| Compound | Symmetry | Theory | ε(0) | lab value |
|---|---|---|---|---|
| BaSc2O(BO3)2 | R32 | r2SCAN meta-GGA | 6.4 | - |
| hexagonal WMoSeS<sub>3</sub> | P-6m2, #187 | r²SCAN and r²SCAN+rVV10 | 11.6 | - |
| trigonal CaInGaF<sub>6</sub> | P312, #149 | r2SCAN meta-GGA | 12.6 | - |
| orthorhombic La<sub>4</sub>Bi<sub>2</sub>S<sub>9</sub> | Pnma, #62 | r²SCAN and r²SCAN+rVV10 | 26.2 | - |
| Ba2Ag(BO3)2 | C2/m | r²SCAN and HSE06 | 10.2 | - |
| rhombohedral MgAl<sub>2</sub>SnO<sub>6</sub> | R3, #146 | r2SCAN meta-GGA | 10.6 | - |
| CoCO3 | R-3c | r²SCAN+U and HSE06 | 7.4 | - |
| tetragonal C<sub>10</sub>H<sub>6</sub>CaN<sub>4</sub>O<sub>4</sub> | I4<sub>1</sub>/amd, #141 | r²SCAN and r²SCAN+rVV10 | 4.5 | - |
| monoclinic Rb<sub>2</sub>WCl<sub>6</sub> | C2/m, #12 | r²SCAN+U+rVV10 and HSE06 | 5.8 | - |
| orthorhombic MgSeO<sub>4</sub> (magnesium selenate) | Pnma, #62 | r2SCAN meta-GGA | 7.7 | - |
| hexagonal MgCN<sub>2</sub> (magnesium cyanamide) | P6<sub>3</sub>/mmc, #194 | r2SCAN meta-GGA | 8.1 | - |
| BaAg2GeSe3S | P1 | r²SCAN and r²SCAN+rVV10 | 12.1 | - |
| Ca4Ti4GeSi3O20 | P1 | r2SCAN meta-GGA | 63.9 | - |
| GeO2 | Pna21 | r2SCAN meta-GGA | 5.1 | GeO2 (phase not stated): static permittivity = 7.44 (in the basal plane, 298 K, infrared) |
| tetragonal PtGaTaO<sub>6</sub> | P4<sub>2</sub>nm, #102 | r2SCAN meta-GGA | 17.8 | - |
| trigonal Ni(N<sub>2</sub>H<sub>4</sub>)<sub>3</sub>(NO<sub>3</sub>)<sub>2</sub> | P-3c1, #165 | r²SCAN+rVV10 and HSE06 | 5.3 | - |
| CaHfN2 | R-3m | r2SCAN meta-GGA | 62.9 | - |
| monoclinic Pb<sub>2</sub>CdUO<sub>6</sub> | P2<sub>1</sub>/c, #14 | r2SCAN meta-GGA | 40.0 | - |
| rhombohedral PbMgF<sub>6</sub> | R-3, #148 | r2SCAN meta-GGA | 5.9 | - |
| rhombohedral Rb<sub>4</sub>CaBr<sub>6</sub> | R-3c, #167 | r²SCAN and r²SCAN+rVV10 | 5.4 | - |
| trigonal HgAs<sub>2</sub>O<sub>6</sub> | P-31m, #162 | r2SCAN meta-GGA | 12.7 | - |
| tetragonal Li<sub>2</sub>TeO<sub>4</sub> (lithium tellurate) | P4<sub>1</sub>22, #91 | r2SCAN meta-GGA | 8.6 | - |
| orthorhombic Cd<sub>2</sub>ZnSe<sub>2</sub>S | Cmc2<sub>1</sub>, #36 | r²SCAN and r²SCAN+rVV10 | 9.4 | - |
| monoclinic CaY<sub>2</sub>Te<sub>2</sub>Se<sub>2</sub> | P2/m, #10 | r²SCAN and r²SCAN+rVV10 | 13.8 | - |